Computed values

Ca4AuAgN2 (Pm, #6) by HSE → calculated energy of the lowest unoccupied state relative to the highest occupied state 0.000 eV
TaCo8(110) slab (I4/mmm, #139), 10.6 Å film by PET-OMat-S (machine-learned potential) → E_surf 2.59 J/m²